DFT results

Task: estimate the DFT (PBE) result for Si3Ge [P-4m2].
Answer: V/N 21.3 A^3/atom

Task: estimate the PET-OMat-S (machine-learned potential) result for CaCo2O4 [Pnma].
Answer: V/N 9.6 A^3/atom